Computed values

1. LuCuO3 in R-3c, on the lattice of LaCuO3: r2SCAN mean nearest-neighbour distance 2.044 angstrom, mean Lu-site bond distance (CN = 9) 2.577 angstrom
2. BAlN2 in Pca21, +3% biaxial strain in the (001) plane: PET-OMAD-S (machine-learned potential) average volume per atom 8.1 Å³ per atom